First-principles data

GGA-PBE gives As substituting for Sn in Au2AgSn (P-6m2) (1 in 8) (remark: doubtful: it includes the strain energy of another functional's geometry) a ΔE_sub of 0.64 eV.
GGA-PBE gives monoclinic intermetallic TaNbAl6 (C2/m) a density of electronic states g(E) within roughly 0.4 eV on either side of the Fermi level of 0.173 states/eV per atom.
GGA-PBEsol gives the (001) surface of Li9Bi2Sb (Immm) (7.0 Å film) an electron affinity (EA) of 3.63 eV.
HSEsol gives orthorhombic WMoSe3Te (Pmn21) a theoretical Eg^dir of 1.342 eV.